Simulation summary

| Formula | Case | Theory | Remark | Mean Born effective charge of Ca along a [e] | Mean Born effective charge of Ca along b [e] | Mean Born effective charge of Ca along c [e] | Mean Born effective charge of Bi along a [e] | Mean Born effective charge of Bi along b [e] | Mean Born effective charge of Bi along c [e] |
|---|---|---|---|---|---|---|---|---|---|
| perovskite CaTiO₃ with Ca partly replaced by 1 Bi and 1 K in 8 formula units | most stable configuration found, relaxed to zero stress, Pmm2, a_pc ≤ b_pc ≤ c_pc | PBEsol on r²SCAN+rVV10 geometries | not checked against measurements; functionals give different space groups | 2.54 | 2.56 | 2.59 | 4.35 | 4.95 | 4.16 |